Calculated properties

According to PET-OMat-S (machine-learned potential), Ta2W3Mo [Cmm2, no. 35] has a frequency of the lowest Γ-point optical mode (negative values denote imaginary frequencies) of 57.31 cm-1.